Computed values

Formula	Case	Theory	Remark	Result
hydrolytic cleavage of the Ge-Ge bond of GeH2F-GeH3 in liquid water (cluster model for Ge)	in pure water, 3 extra waters treated explicitly, associative pathway other than the most favorable one found	LC-ωPBE-D3(BJ)/SMD//B3LYP-D4	this method missed its lab check; rough, as a constrained structure stands in for a saddle; ωB97M-V's barriers for Ge and SiGe are far above those from measured etch rates	Gibbs energy of activation at 25 °C taken as the largest increase from the reactants or any preceding minimum 165.8 kJ/mol
pristine amorphous InGaZnO4 surface	etch step CCl4(g) → CCl3 (on 1 Ga and 1 O) + Cl (on 2 Zn) (CCl4 breaking its C-Cl bond), 1.16 nm² supercell	rev-vdW-DF2//r²SCAN+rVV10	not checked against measurements; one patch of a glass that a learned potential made; the saddle may be that of another motion	E(TS) − E(adsorbed state) 0.40 eV; transition-state energy relative to the separated reactants -0.39 eV; reverse barrier 2.21 eV; Ea,overall (largest rise from any state to a later one) 0.40 eV
hydroxylated hexagonal La2O3(0001) surface with 10.0 OH/nm²	reaction O-HfCl3* + H2O → O-HfCl2(OH)* + HCl (co-reactant's ligand exchange; following O-H* + HfCl4 → O-HfCl3* + HCl; the grafted Hf is bonded to one O and two OH of the surface), 1.20 nm² supercell	r²SCAN+rVV10	-	product-state bond length of the newly formed Hf–O bond 2.05 Å; product-state bond length of the newly formed H–O bond 0.97 Å
gas-phase reaction Pt(acac)2 → Pt(acac) + acac	acac: acetylacetonate	a collision-limit estimate on ωB97M(2)//PBE0-D3(BJ) with Lindemann falloff	not checked against measurements	log k upper limit (base 10, k in s⁻¹) at 300 °C and 100 Pa N2 -21.3